Calculated properties

With PET-MAD-S 1.6 (machine-learned potential), we obtain for a 2D sheet of Sn2Ge2Se5O3 (remark: doubtful: the cell and its end members may not have kept one structure) an E_mix (reference: SnGeO4 and SnGeSe4 sheets of the same type) of 188.1 meV atom⁻¹.